Computed values

Calculations on orthorhombic Cd2AgCCl in Imma, #74 (Cm ordering) with DFT (r2SCAN) yield a total energy with respect to the P4mm-ordered phase of -11.22 meV per atom.